First-principles data

Crystal; Symmetry; System; Functional; Remark; Result
monoclinic Al2InGa3Sb6; Cm, no. 8; (0 1 0) surface, 19.7 Å thin film; PET-MAD-S 1.6+D3(BJ) (machine-learned potential); -; surface energy per unit area 0.73 J m-2
Ta3Ge5Si; C2; -; r2SCAN; doubtful: it includes the strain energy of another functional's geometry; formation energy per atom -0.22 eV/atom